Calculated properties

hexagonal ScNbN₂ (P6₃/mmc, No. 194) was studied in the RPA on formation and cohesion (on PBEsol's orbitals), where its E_f (RPA) equals -1.75 eV atom⁻¹. Within the RPA on formation and cohesion (on PBEsol's orbitals), cubic Sc₄C₃ (I4̄3d, No. 220) is found to have an E_f (RPA) of -0.65 eV atom⁻¹ and an E_coh (RPA) of 5.70 eV atom⁻¹. hexagonal HgO (P3₁21, No. 152) was studied in the RPA on formation and cohesion (on PBE's orbitals), where its E_f (RPA) equals -0.40 eV atom⁻¹ and its E_coh (RPA) equals 1.79 eV atom⁻¹. When HgO (P3121) is measured, the formation enthalpy is -21.4 kcal/mol (hexagonal, 298 K). When HgO (Pnma) is measured, the cohesive energy is 400 kJ/mol (heats of formation). CrB-type YSi (Cmcm, No. 63) was studied in the RPA on formation and cohesion (on PBEsol's orbitals), where its E_f (RPA) equals -0.89 eV atom⁻¹ and its E_coh (RPA) equals 5.07 eV atom⁻¹. Experimentally, it has a formation enthalpy of -135 kJ/mol, or -0.698 eV/atom (298 K). Within the RPA on formation and cohesion (on PBEsol's orbitals), tetragonal KCdSb (P4/nmm, No. 129) is found to have an E_f (RPA) of -0.46 eV atom⁻¹ and an E_coh (RPA) of 1.95 eV atom⁻¹. cubic ScNiAs (F4̄3m, No. 216) was studied in the RPA on formation and cohesion (on PBEsol's orbitals) (remark: from grey As), where its E_f (RPA) equals -1.05 eV atom⁻¹. Within the RPA on formation and cohesion (on PBEsol's orbitals), rhombohedral SrZrN₂ (R3̄m, No. 166) (remark: from hcp Zr) is found to have an E_f (RPA) of -1.44 eV atom⁻¹. tetragonal Y₂CdGe₂ (P4/mbm, No. 127) was studied in the RPA on formation and cohesion (on PBEsol's orbitals), where its E_f (RPA) equals -0.81 eV atom⁻¹ and its E_coh (RPA) equals 4.07 eV atom⁻¹. tetragonal TiNi₆Si (P4/mmm, No. 123) was studied in the RPA on formation and cohesion (on PBEsol's orbitals) (remark: from hcp Ti), where its E_f (RPA) equals -0.40 eV atom⁻¹. Ru2GeSi (P21) was studied in the RPA on formation and cohesion (on PBEsol's orbitals), where its E_f (RPA) equals -0.45 eV atom⁻¹ and its E_coh (RPA) equals 5.69 eV atom⁻¹. tetragonal BaHg₃Tl (I4̄m2, No. 119) was studied in the RPA on formation and cohesion (on PBEsol's orbitals), where its E_f (RPA) equals -0.37 eV atom⁻¹ and its E_coh (RPA) equals 1.35 eV atom⁻¹. Within the RPA on formation and cohesion (on PBEsol's orbitals), Li2AuSn (F-43m) (remark: from white Sn) is found to have an E_f (RPA) of -0.54 eV atom⁻¹. Within the RPA on formation and cohesion (on PBEsol's orbitals), cubic Sr₂Ge (Fm3̄m, No. 225) is found to have an E_f (RPA) of -0.57 eV atom⁻¹ and an E_coh (RPA) of 2.79 eV atom⁻¹. Within the RPA on formation and cohesion (on PBEsol's orbitals), calcite-type AlBO₃ is found to have an E_f (RPA) of -2.97 eV atom⁻¹ and an E_coh (RPA) of 6.15 eV atom⁻¹. Within the RPA on formation and cohesion (on PBEsol's orbitals), orthorhombic LiCu₅Si₂ (Pmm2, No. 25) is found to have an E_f (RPA) of -0.11 eV atom⁻¹ and an E_coh (RPA) of 3.39 eV atom⁻¹. Within the RPA on formation and cohesion (on PBEsol's orbitals), tetragonal Y₂RhIr₄AlB₂ (P4/mbm, No. 127) is found to have an E_f (RPA) of -0.87 eV atom⁻¹.